DFT results

According to r2SCAN+U, BiNi2SnO6 (R3) has a me* (∥ ab) of 0.73 m₀ and an electron effective mass along [001] of 0.62 m₀.